Simulation summary

N_O near the a-HfO2/a-InGa3Zn2O8 interface, 2.3 Å from interface 1 in a-InGa3Zn2O8, coordinated by 2 Ga and 1 In / TASK (remark: one site in one model; includes a wider rearrangement of the stack; not converged with the cell's size; the same calculation in HSE06 missed its lab check) / spacing of the (q/q−1) and (q+1/q) charge transition levels, U_eff = ε(q/q−1) − ε(q+1/q), at q = +2: -0.17 eV / spacing of the (q/q−1) and (q+1/q) charge transition levels, U_eff = ε(q/q−1) − ε(q+1/q), at q = +1: -0.10 eV / spacing of the (q/q−1) and (q+1/q) charge transition levels, U_eff = ε(q/q−1) − ε(q+1/q), at q = 0: 0.16 eV